With rSCAN, we obtain for post-aragonite CaCO3 [Pmmn] (at 4 GPa) a calculated smallest direct gap of 5.078 eV.
With DFT-r2SCAN, we obtain for Na$_{5}$PO$_{4}$Te [P4/nmm, No. 129] (in the unit cell of Ag$_{5}$PO$_{4}$Te) a calculated smallest direct gap of 3.911 eV.